Calculated properties

DFT (r2SCAN) predicts that CaCu5-type LaCu5 (remark: not checked against measurements) has a La-s fraction of the projected DOS at the Fermi energy of 3 %, a percentage La p character of the projected density of states at the Fermi level of 1 %, a La-d fraction of the projected DOS at the Fermi energy of 34 %, a La f-orbital share of the projected density of states at the Fermi level of 2 %, a Cu-s fraction of the projected DOS at the Fermi energy of 21 % and a percentage Cu p character of the projected density of states at the Fermi level of 13 %.

DFT (r2SCAN) gives face-centered cubic Rh (remark: not checked against measurements) a Rh-s fraction of the projected DOS at the Fermi energy of 3 %, a percentage Rh p character of the projected density of states at the Fermi level of 1 % and a Rh-d fraction of the projected DOS at the Fermi energy of 96 %.

DFT (r2SCAN) predicts that B2 ScAg (remark: not checked against measurements) has a Sc-s fraction of the projected DOS at the Fermi energy of 4 %, a percentage Sc p character of the projected density of states at the Fermi level of 9 %, a Sc-d fraction of the projected DOS at the Fermi energy of 65 %, an Ag-s fraction of the projected DOS at the Fermi energy of 3 %, a percentage Ag p character of the projected density of states at the Fermi level of 14 % and an Ag-d fraction of the projected DOS at the Fermi energy of 5 %.

DFT (r2SCAN) predicts that Cu2Sb in P4/nmm (remark: not checked against measurements) has a Cu-s fraction of the projected DOS at the Fermi energy of 6 %, a percentage Cu p character of the projected density of states at the Fermi level of 9 %, a Cu-d fraction of the projected DOS at the Fermi energy of 27 %, a Sb-s fraction of the projected DOS at the Fermi energy of 3 % and a percentage Sb p character of the projected density of states at the Fermi level of 55 %.

DFT (r2SCAN) gives CsCl-type TiRe (remark: not checked against measurements) a Ti-s fraction of the projected DOS at the Fermi energy of 9 %, a percentage Ti p character of the projected density of states at the Fermi level of 4 %, a Ti-d fraction of the projected DOS at the Fermi energy of 37 %, a Re-s fraction of the projected DOS at the Fermi energy of 3 %, a percentage Re p character of the projected density of states at the Fermi level of 6 % and a Re-d fraction of the projected DOS at the Fermi energy of 42 %.

DFT (r2SCAN) predicts that ScGe in Cmcm (remark: not checked against measurements) has a Sc-s fraction of the projected DOS at the Fermi energy of 1 %, a percentage Sc p character of the projected density of states at the Fermi level of 2 %, a Sc-d fraction of the projected DOS at the Fermi energy of 75 %, a percentage Ge p character of the projected density of states at the Fermi level of 20 % and a Ge-d fraction of the projected DOS at the Fermi energy of 1 %.

DFT (r2SCAN) predicts that ScCu2 in I4/mmm (remark: not checked against measurements) has a Sc-s fraction of the projected DOS at the Fermi energy of 7 %, a percentage Sc p character of the projected density of states at the Fermi level of 5 %, a Sc-d fraction of the projected DOS at the Fermi energy of 48 %, a Cu-s fraction of the projected DOS at the Fermi energy of 7 %, a percentage Cu p character of the projected density of states at the Fermi level of 23 % and a Cu-d fraction of the projected DOS at the Fermi energy of 10 %.

DFT (r2SCAN) predicts that hexagonal Ti5Si3 (remark: not checked against measurements) has a Ti-s fraction of the projected DOS at the Fermi energy of 1 %, a percentage Ti p character of the projected density of states at the Fermi level of 3 %, a Ti-d fraction of the projected DOS at the Fermi energy of 90 %, a percentage Si p character of the projected density of states at the Fermi level of 4 % and a Si-d fraction of the projected DOS at the Fermi energy of 1 %.

DFT (r2SCAN) predicts that LuRh3B2 in P6/mmm (remark: not checked against measurements) has a percentage B p character of the projected density of states at the Fermi level of 19 %.

DFT (r2SCAN) gives delta-Pd2Al3 in P-3m1 (remark: not checked against measurements) an Al-s fraction of the projected DOS at the Fermi energy of 7 %, a percentage Al p character of the projected density of states at the Fermi level of 57 %, an Al-d fraction of the projected DOS at the Fermi energy of 1 %, a Pd-s fraction of the projected DOS at the Fermi energy of 2 %, a percentage Pd p character of the projected density of states at the Fermi level of 5 % and a Pd-d fraction of the projected DOS at the Fermi energy of 27 %.

DFT (r2SCAN) gives Mo2CoB2 in Immm (remark: not checked against measurements) a Mo-s fraction of the projected DOS at the Fermi energy of 1 %, a percentage Mo p character of the projected density of states at the Fermi level of 1 %, a Mo-d fraction of the projected DOS at the Fermi energy of 48 %, a Co-d fraction of the projected DOS at the Fermi energy of 42 %, a B-s fraction of the projected DOS at the Fermi energy of 1 % and a percentage B p character of the projected density of states at the Fermi level of 7 %.

DFT (r2SCAN) predicts that Mg2Ni3Si in R-3m (remark: not checked against measurements) has a percentage Si p character of the projected density of states at the Fermi level of 17 %.

DFT (r2SCAN) gives Ru2B3 in P63/mmc (remark: not checked against measurements) a Ru-s fraction of the projected DOS at the Fermi energy of 1 %, a percentage Ru p character of the projected density of states at the Fermi level of 1 %, a Ru-d fraction of the projected DOS at the Fermi energy of 85 %, a B-s fraction of the projected DOS at the Fermi energy of 1 % and a percentage B p character of the projected density of states at the Fermi level of 13 %.

DFT (r2SCAN) predicts that B31 RhSi (remark: not checked against measurements) has a Si-s fraction of the projected DOS at the Fermi energy of 5 %, a percentage Si p character of the projected density of states at the Fermi level of 20 %, a Rh-s fraction of the projected DOS at the Fermi energy of 3 %, a percentage Rh p character of the projected density of states at the Fermi level of 2 % and a Rh-d fraction of the projected DOS at the Fermi energy of 71 %.

DFT (r2SCAN) predicts that rock salt ZrP (remark: not checked against measurements) has a Zr-s fraction of the projected DOS at the Fermi energy of 1 %, a percentage Zr p character of the projected density of states at the Fermi level of 1 %, a Zr-d fraction of the projected DOS at the Fermi energy of 80 %, a P-s fraction of the projected DOS at the Fermi energy of 1 %, a percentage P p character of the projected density of states at the Fermi level of 13 % and a P-d fraction of the projected DOS at the Fermi energy of 4 %.

DFT (r2SCAN) gives δ-Ni2Al3 in P-3m1 (remark: not checked against measurements) an Al-s fraction of the projected DOS at the Fermi energy of 5 %, a percentage Al p character of the projected density of states at the Fermi level of 45 %, an Al-d fraction of the projected DOS at the Fermi energy of 1 %, a Ni-s fraction of the projected DOS at the Fermi energy of 2 %, a percentage Ni p character of the projected density of states at the Fermi level of 6 % and a Ni-d fraction of the projected DOS at the Fermi energy of 40 %.

DFT (r2SCAN) gives Al in Fm-3m (remark: not checked against measurements) an Al-s fraction of the projected DOS at the Fermi energy of 30 %, a percentage Al p character of the projected density of states at the Fermi level of 62 % and an Al-d fraction of the projected DOS at the Fermi energy of 7 %.

DFT (r2SCAN) predicts that rock salt YS (remark: not checked against measurements) has an Y-s fraction of the projected DOS at the Fermi energy of 2 %, a percentage Y p character of the projected density of states at the Fermi level of 1 %, an Y-d fraction of the projected DOS at the Fermi energy of 83 %, a S-s fraction of the projected DOS at the Fermi energy of 1 %, a percentage S p character of the projected density of states at the Fermi level of 8 % and a S-d fraction of the projected DOS at the Fermi energy of 5 %.

DFT (r2SCAN) gives full-Heusler LiRhGa2 (remark: not checked against measurements) a percentage Ga p character of the projected density of states at the Fermi level of 49 % and a Ga-d fraction of the projected DOS at the Fermi energy of 1 %.

DFT (r2SCAN) gives YRh5 in P6/mmm (remark: not checked against measurements; the lattice has imaginary phonons at 295 K in one or more functionals) an Y-d fraction of the projected DOS at the Fermi energy of 5 %, a Rh-s fraction of the projected DOS at the Fermi energy of 5 %, a percentage Rh p character of the projected density of states at the Fermi level of 2 % and a Rh-d fraction of the projected DOS at the Fermi energy of 88 %.

DFT (r2SCAN) predicts that YNi2Ge2 in I4/mmm (remark: not checked against measurements) has an Y-s fraction of the projected DOS at the Fermi energy of 1 %, an Y-d fraction of the projected DOS at the Fermi energy of 23 %, a Ni-s fraction of the projected DOS at the Fermi energy of 1 %, a percentage Ni p character of the projected density of states at the Fermi level of 2 %, a Ni-d fraction of the projected DOS at the Fermi energy of 50 % and a Ge-s fraction of the projected DOS at the Fermi energy of 2 %.

DFT (r2SCAN) predicts that L21 Pd2ScAl (remark: not checked against measurements; the lattice has imaginary phonons at 295 K in one or more functionals) has a percentage Pd p character of the projected density of states at the Fermi level of 4 % and a Pd-d fraction of the projected DOS at the Fermi energy of 29 %.

DFT (r2SCAN) predicts that LiRhIn2 in Fm-3m (remark: not checked against measurements) has a percentage In p character of the projected density of states at the Fermi level of 49 % and an In-d fraction of the projected DOS at the Fermi energy of 1 %.

DFT (r2SCAN) predicts that B2 ScAl (remark: not checked against measurements) has a Sc-s fraction of the projected DOS at the Fermi energy of 8 %, a percentage Sc p character of the projected density of states at the Fermi level of 1 %, a Sc-d fraction of the projected DOS at the Fermi energy of 74 %, an Al-s fraction of the projected DOS at the Fermi energy of 2 %, a percentage Al p character of the projected density of states at the Fermi level of 13 % and an Al-d fraction of the projected DOS at the Fermi energy of 2 %.